DFT results

Formula  Space group  Case  Functional  Remark  Result
gaseous TaF4(NHtBu)  -  name: (tert-butylamido)tetrafluorotantalum  B2GP-PLYP-D3(BJ)//ωB97X-D3(BJ)  not checked against measurements; the ion is at best metastable  ionization energy (adiabatic) 9.15 eV
GaHf  No. 57  r²SCAN geometry, cell setting with c < b < a  LAK + Boltzmann transport with a constant relaxation time  the same calculation in r2SCAN missed its lab check on Hall coefficients for a constant mean free path; so anisotropic that a polycrystal's value can lie far from the mean  ordinary Hall coefficient R0 at 295 K in a weak field parallel to a (negative for electron-like carriers) -5.83 ×10⁻¹⁰ m³/C; normal Hall coefficient at 295 K (low field along b, negative for n-type conduction) 1.49 ×10⁻¹⁰ m³/C; low-field ordinary RH (295 K, H ∥ c) -3.63 ×10⁻¹⁰ m³/C; ordinary Hall effect (OHE) coefficient averaged over orientations at 295 K (weak field, negative for electrons) -2.66 ×10⁻¹⁰ m³/C
MoO2Cl adsorbed on Mo(110)  -  -  detailed balance with unit sticking on RPBE//rev-vdW-DF2  the same calculation in rev-vdW-DF2 missed its lab check on binding energies; some starts fell apart, so it may be short-lived  log10 of the desorption rate constant in s⁻¹ at 200 °C -20.7; log10 of the desorption rate constant in s⁻¹ at 300 °C -13.8; log10 of the desorption rate constant in s⁻¹ at 400 °C -9.0
appearance of H⁺ from gaseous V(O)H₂ under electron impact (co-products: V(O)H + 2 e⁻)  -  -  r²SCAN-D4//ωB97X-D3(BJ)  not checked against measurements  thermochemical threshold Eth(0 K) 16.19 eV